Computed values

1. ZnO (P63/mmc): PBEsol+D3 formation enthalpy -1.19 eV/atom; vs expt.: ZnO (hexagonal, P63mc): formation enthalpy = -350.5 kJ/mol (298 K)